DFT results

According to PBEsol, monoclinic AgCuN2 [C2/m, no. 12] has a ⟨dNN⟩ (N site, 2-fold coordination) of 1.896 Å.